Calculated properties

ordered Sc0.5Al0.5N (space group R3m) (+2% [0001] uniaxial strain) was studied in DFT-PBEsol, where its lowest ω_opt(Γ) (< 0 if imaginary) equals 157.9 1/cm, its isotropic average of the lattice thermal conductivity tensor at 300 K equals 75.06 W m-1 K-1, its κL (⊥ c, 300 K) equals 89.29 W m-1 K-1, its κL along the c axis at 300 K equals 46.60 W m-1 K-1 and its orientation-averaged phonon thermal conductivity at 300 K for isotopically pure material equals 75.11 W m-1 K-1. KMg4Sb3 (space group R-3m) (+3% biaxial (0001) strain at constant perpendicular cell length) was studied in DFT-r2SCAN, where its lowest ω_opt(Γ) (< 0 if imaginary) equals 47.59 1/cm. Within PET-OMAD-S (machine-learned potential), Mg3Y6Al2In (space group Immm) (under +4.5% shear between [010] and [001]) is found to have a lowest ω_opt(Γ) (< 0 if imaginary) of 43.65 1/cm. Within DFT-r2SCAN, Rh3Ag2Sb (space group P-3m1) (+2.4% (0001) biaxial strain) is found to have a lowest ω_opt(Γ) (< 0 if imaginary) of 70.65 1/cm. Within DFT-r2SCAN, Ti2GeO (space group R3m) is found to have a lowest ω_opt(Γ) (< 0 if imaginary) of 103.6 1/cm. WPt5 (space group P-62m) was studied in SevenNet-0 (machine-learned potential), where its lowest ω_opt(Γ) (< 0 if imaginary) equals 58.39 1/cm. Within PET-MAD-S 1.6 (machine-learned potential), CoGe2 (space group Cmce) is found to have a lowest ω_opt(Γ) (< 0 if imaginary) of 111.6 1/cm. Rh5Ni (space group P4/mmm) (+2% uniaxial strain along [001]) was studied in DFT-r2SCAN, where its lowest ω_opt(Γ) (< 0 if imaginary) equals 92.93 1/cm. VSb4 (space group C2/c) was studied in DFT-r2SCAN (remark: doubtful: it relaxed to a cell whose proportions differ from the given one's by over 8%), where its lowest ω_opt(Γ) (< 0 if imaginary) equals 50.25 1/cm. Ba2MgF6 (space group I4/mmm) (-0.75% (001) biaxial strain) was studied in DFT-r2SCAN, where its lowest ω_opt(Γ) (< 0 if imaginary) equals 82.22 1/cm, its orientationally averaged electronic relative permittivity εr,∞ equals 2.409, its polarization-averaged long-wavelength refractive index equals 1.552 and its optical anisotropy Δn (ne − no) equals -0.009. Mg2YNi2 (space group I4/mmm) was studied in DFT (LDA), where its lowest ω_opt(Γ) (< 0 if imaginary) equals 112.2 1/cm. Within MACE-MPA-0 (machine-learned potential), chalcopyrite CuGaTe2 (-0.75% [001] uniaxial strain) is found to have a lowest ω_opt(Γ) (< 0 if imaginary) of 60.17 1/cm.